r²SCAN+rVV10 predicts that SmInO₃ (#62) (remark: 4f moments left out) has a net magnetic moment μ of 0.00 μB/atom.
r²SCAN gives Ta₄AlGe (#97) a net magnetic moment μ of 0.00 μB/atom.
r²SCAN+rVV10 gives MgBeSi2P4 (C2) a net magnetic moment μ of 0.00 μB/atom.
HSE06+D3 gives BiSiSe₃ (#162) a net magnetic moment μ of 0.00 μB/atom.
optB86b-vdW gives Ca₂CdAs₂ (#36) a net magnetic moment μ of 0.00 μB/atom.
r²SCAN predicts that KTlGeTe₅ (#140) has a net magnetic moment μ of 0.00 μB/atom.
r²SCAN predicts that ScTa₄C₄ (#87) has a net magnetic moment μ of 0.00 μB/atom.
r²SCAN+U predicts that VP₂O₇ (#15) (remark: the magnetic order is undecided) has a net magnetic moment μ of 0.00 μB/atom.
r²SCAN gives CrZrVTe4 (Cm) (remark: the magnetic order is undecided) a net magnetic moment μ of 0.00 μB/atom.
r²SCAN gives MgRuGa (#63) a net magnetic moment μ of 0.00 μB/atom.
GGA-PBEsol gives Ba4PtTi3O12 (R-3m) a net magnetic moment μ of 0.00 μB/atom.
GGA-PBEsol predicts that Zn₃Bi₄Sb₂ (#2) has a net magnetic moment μ of 0.00 μB/atom.
r²SCAN gives Gd₃Pd₆Ga₂ (#229) a net magnetic moment μ of 2.04 μB/atom.
r²SCAN gives Sc₄PS₃ (#139) a net magnetic moment μ of 0.00 μB/atom.
r²SCAN+rVV10 gives FeCo₇ (#225) a net magnetic moment μ of 1.93 μB/atom.
r²SCAN predicts that Y6O (Pnma) has a net magnetic moment μ of 0.00 μB/atom.
r²SCAN+rVV10 predicts that K₃GeTe₃ (#15) has a net magnetic moment μ of 0.00 μB/atom.
r²SCANh gives Lu₆In₅CrO₁₈ (#8) (remark: the magnetic order is undecided) a net magnetic moment μ of 0.10 μB/atom.
GGA-PBEsol gives rock-salt LuTe (Fm-3m) a net magnetic moment μ of 0.00 μB/atom.
r²SCAN+rVV10 gives ScNi4Zn (F-43m) a net magnetic moment μ of 0.00 μB/atom.
r²SCAN predicts that Cu2MgGeTe4 (I-42m) has a net magnetic moment μ of 0.00 μB/atom.
r²SCAN+rVV10 predicts that PbLa₅Te₄ (#87) has a net magnetic moment μ of 0.00 μB/atom.
r²SCAN+rVV10 predicts that BaEuN2 (C2/m) has a net magnetic moment μ of 1.57 μB/atom.
r²SCAN+U gives tetragonal KCrF₃ a net magnetic moment μ of 0.00 μB/atom.
r²SCAN+rVV10 gives GdAsTe (#62) a net magnetic moment μ of 0.00 μB/atom.
r²SCANh predicts that Bi₂₄InGa₇O₄₈ (#8) has a net magnetic moment μ of 0.00 μB/atom.
r²SCAN predicts that Zr₃BiTe (#129) has a net magnetic moment μ of 0.00 μB/atom.
r²SCAN gives Zn₄O₃S (#121) a net magnetic moment μ of 0.00 μB/atom.
r²SCAN predicts that 1T-Ta₂CS₂ has a net magnetic moment μ of 0.00 μB/atom.
r²SCAN predicts that Ge₇Si₉ (#1) has a net magnetic moment μ of 0.00 μB/atom.
r²SCAN+rVV10 gives K3AlTe3 (P21/c) a net magnetic moment μ of 0.00 μB/atom.
r²SCAN gives Ni5Rh3 (Cmmm) a net magnetic moment μ of 0.88 μB/atom.